Simulation summary

Within HISS, Ca6CuAu2Bi3 in No. 71 is found to have an energy of mixing from Ca2AuBi and Ca2CuBi in the Fm-3m structure of -0.757 meV/atom.